First-principles data

gaseous WCl3(OH)⁻, quartet, anion of: trichloro(hydroxo)tungsten | B2GP-PLYP-D3(BJ)//ωB97X-D3(BJ) (remark: the doublet is spin-contaminated, so the true gap may differ much) | electronic energy of the doublet relative to the quartet 0.30 eV
SiH3-GeH3 + H2O2 reaction in water (Si–Ge bond oxidation, cluster model of SiGe), 3 further explicit waters, etchant at 1 mol/L, multistep oxidation | PBE0-D3(BJ)/SMD//B3LYP-D4 (remark: this method missed its lab check) | Gibbs energy of the reactant complex relative to the separated reactants (25 °C) 28.9 kJ/mol | Gibbs energy of the intermediate relative to the separated reactants (adduct, 25 °C) 95.5 kJ/mol | Gibbs energy of the second transition state relative to the separated reactants (Ge-O forms, Si-Ge breaks, O-O breaks and H transfer, 25 °C) 120.7 kJ/mol | Gibbs energy of the product complex relative to the separated reactants (25 °C) -386.2 kJ/mol
Br_Ta in Ta(110) (site depth 4.6 Å) | RPBE on rescaled rev-vdW-DF2 geometries (remark: the same calculation in rev-vdW-DF2 missed its lab check on pure metals) | substitution energy (Br taken from gaseous HBr minus ½ H2, Ta returned to solid Ta) 2.87 eV
reaction Rh(Me-amd)(CO)* → Rh(CO)* + Me-amd* on Rh(111), Me-amd: N,N'-dimethylacetamidinate | harmonic transition-state theory on optB88-vdW//rev-vdW-DF2 (remark: the same calculation in rev-vdW-DF2 missed its lab check on barriers) | log10 of the forward rate constant in s⁻¹ (200 °C) 7.1 | log10 of the forward rate constant in s⁻¹ (300 °C) 8.2 | log10 of the forward rate constant in s⁻¹ (400 °C) 9.0 | log10 of the backward rate constant in s⁻¹ (300 °C, per site at unit coverages) 11.9
α-cristobalite SiO2(101) at a surface fluorine density of 4.9 nm⁻², top Si atom (originally bonded to 3 O and 1 F) carrying 1 Cl (the surface has 1 F fewer), 1.63 nm² cell | r2SCAN+rVV10 | Bader charge of the Si atom 3.30 e | outward displacement of the Si atom 0.02 Å | length of the Si atom's shortest bond to the surface 1.61 Å | number of the Si atom's remaining bonds to the surface 3
one adsorbed Ir atom at a B-type step (triangular microfacet) of Ir(111) with an alternating Ir–Ge step edge | DFT (PBEsol) (remark: the adatom is metastable, as it's lower once it enters or rearranges the surface; the added element's arrangement is assumed) | energy at the step's foot relative to the terrace -1.167 eV
amorphous In-Ga oxide (In:Ga = 1:2), In atom (bonded to 6 O; 2.83 Å from the defect) at interstitial H (charge -1; as a hydroxyl; nearest metals Ga at 2.5 Å, In at 2.6 Å, Ga at 2.6 Å, In at 2.8 Å and Ga at 2.9 Å) | LAK on r2SCAN geometries (remark: such values missed their lab check, which had only other elements; a learned potential made the glass; metals trap two of the electrons, and in HSE06 such forms are almost never as stable as charge +1; includes a lasting rearrangement of the glass) | quadrupole coupling C_Q of ¹¹⁵In 129 MHz
C(CH)CH(O)CHCCCH ring adsorbed on Ru(10-11) | rev-vdW-DF2 | shortest bond from adsorbate C to surface Ru 2.06 Å | shortest bond from adsorbate O to surface Ru 2.12 Å | longest C-C bond length within the adsorbate 1.54 Å | C-O bond length within the adsorbate 1.47 Å
otherwise H-covered Si(001)-2×1, reaction Cl* + H* → HCl(g) (recombinative desorption; both atoms leave one Si atom) with both atoms from the first of two neighbouring top atoms that aren't dimerised (SiH-Cl and SiH-H), 2.36 nm² cell | HSE06-D3(BJ)//r2SCAN+rVV10 (remark: r2SCAN+rVV10 missed its lab check on barriers) | activation barrier 2.69 eV | reverse barrier (from the adsorbed products) 0.55 eV
α-aluminum(III) oxide, Se atom occupying an O lattice site (Se_O), net spin 1 μB at charge +5 and 0 μB at charge +4 | hybrid DFT (HSE06) (remark: it has rearranged away from the named sites; an unsure charge correction; such values missed their lab check) | relaxation energy (charge +5, from the geometry of charge +4) 1.29 eV | Huang Rhys factor (charge +5, from the geometry of charge +4) 31 | effective phonon energy (charge +5, along the +5/+4 configuration coordinate) 33 meV | relaxation energy (charge +4, from the geometry of charge +5) 1.31 eV | Huang Rhys factor (charge +4, from the geometry of charge +5) 26 | effective phonon energy (charge +4, along the +5/+4 configuration coordinate) 41 meV
amorphous InGaZnO4 (cooled at 270 K/ps), O atom (bonded to 2 In, 1 Ga and 1 Zn; 3.04 Å from the defect) at interstitial H (charge -1; as a hydroxyl; nearest metals Zn at 2.4 Å, Ga at 2.4 Å, Ga at 2.5 Å, In at 2.7 Å and Zn at 2.7 Å) | HSE06 on r2SCAN geometries (remark: such values missed their lab check; a learned potential made the glass; the structure isn't a minimum in HSE06; it may ionize in a larger cell; metals trap two of the electrons, and in HSE06 such forms are almost never as stable as charge +1) | quadrupole coupling C_Q of ¹⁷O -2.41 MHz
O2* on Si-terminated C54-TiSi2(111) | optB88-vdW//rev-vdW-DF2 (remark: the same calculation in rev-vdW-DF2 missed its lab check on binding energies; some starts fell apart, so it may be short-lived) | harmonic free energy of adsorption at 10 Pa (200 °C) -1.36 eV | harmonic free energy of adsorption at 10 Pa (300 °C) -1.12 eV | harmonic free energy of adsorption at 10 Pa (400 °C) -0.88 eV